Simulation summary

Crystal	Symmetry	System	Method	Remark	Result
GdSn₂	Cmcm, orthorhombic	-	MACE-MPA-0 (machine-learned potential)	-	energy of formation -0.61 eV/atom
CaLa₂HfO₆(010) slab	P2₁/c, monoclinic	9.0 Å thick	DFT (PBEsol)	-	computed smallest direct gap 3.396 eV
Sr₃PtSn₃	P1̄, triclinic	neutral Nᵢ defect, 28-atom cell, chemical potentials of the pure elements	DFT (PBEsol)	-	defect formation energy 0.22 eV
YAuAgIn(110) slab	F4̄3m, cubic	7.3 Å thick	r2SCAN meta-GGA	-	surface energy 1.05 J/m2
Mg2Pb	Fm-3m	-	DFT (PBEsol)	-	density of states within about 0.4 eV of the Fermi level 0.150 states/eV per atom
Ti₂WNb₂C₅	R3m, rhombohedral	Sn_Nb defect (site 2 of 2), 1 out of 8	r²SCAN+SOC	-	substitution energy 5.87 eV
TiNbMo₂	P4/mmm, tetragonal	Pb_Mo defect, 1 out of 16	r²SCAN-L	-	density of states within about 0.4 eV of the Fermi level 1.082 states/eV per atom
Hf₂ZrIn₃	-	film, in (010) orientation,, thickness ≈ 13 Å, indexed as {110} in the underlying tetragonal cell, Sn substituted for the outermost In	optB88-vdW	doubtful	density of states within about 0.2 eV of the Fermi level 0.634 states/eV per atom
KZrTe₂(112̄0) slab	R3m, rhombohedral	4.1 Å thick	optB88-vdW	doubtful: it includes the strain energy of another functional's geometry	surface energy 0.41 J/m2
SnTaVS₆	Cm, monoclinic	atomically thin sheet, thickness 1 layer	DFT-LDA	doubtful	work function 6.00 eV
KLiSe	P4/nmm	-	DFT (PBEsol)	-	bulk modulus 26 GPa
Sr₄CaZn	P4/mmm, tetragonal	-	DFT (PBEsol)	-	volume 41.6 Å³/atom
YGa₃Al₂(101̄0) slab	P3̄m1, trigonal	11.7 Å thick	r2SCAN meta-GGA	-	mean distance to the nearest neighbour 2.672 Å; distance between the film's outermost nuclei 10.72 Å; shortest distance between two atoms 2.522 Å
SbVO4	P21/c	(001) surface, 10.3 Å film	DFT (PBEsol)	not the ground state	surface energy 0.27 J/m2
CrGa₃	P4₂/mnm, tetragonal	neutral Ga_Cr defect, 32-site supercell	r2SCAN meta-GGA	-	mean outward shift of the defect site's first shell of neighbours 0.105 Å; largest shift of a host atom 0.273 Å
SrBi₂O₄	C2/m, monoclinic	Sc_Bi defect (site 1 of 2), 1 out of 8	vdW-DF	-	computed widest gap near the Fermi level 2.487 eV; computed gap between filled and empty levels 2.487 eV
Y₂ZnGa₃	P3m1, trigonal	-	PET-MAD-S 1.6 (machine-learned potential)	without LO-TO splitting	top optical phonon 224 cm-1
Sc₄NiCu₂Ga(112̄0) slab	R3̄m, rhombohedral	6.8 Å thick	PET-OMat-S (machine-learned potential)	-	surface energy 1.21 J/m2
V₄MoIr₅(110) slab	P4/mmm, tetragonal	3.9 Å thick	r2SCAN meta-GGA	-	mean distance to the nearest neighbour 2.479 Å; distance between the film's outermost nuclei 2.223 Å; shortest distance between two atoms 2.439 Å
V₂Zn₃HgGa₂	Fmmm, orthorhombic	-	PET-OMat-S (machine-learned potential)	-	transverse speed of sound in a polycrystal 2.422 km/s; elastic Debye temperature 323.9 K
Sc₃In₂Se₆(010) slab	C2/m, monoclinic	5.8 Å thick	HSE06 hybrid DFT	-	work function 5.23 eV
Ba5Pd2Bi	Fmmm	neutral Ba vacancy (14-fold site), 32-atom cell, from the pure elements	BLYP	doubtful: it includes the strain energy of another functional's geometry	defect formation energy 0.40 eV
Mg₅Rh₄Ga₂	P1̄, triclinic	-	r²SCAN+D3(BJ)-ATM+SOC	-	density of states within about 0.4 eV of the Fermi level 0.257 states/eV per atom
CaIrNiP₂(100) slab	I4̄m2, tetragonal	9.9 Å thick	DFT (PBEsol)	-	surface energy 1.17 J/m2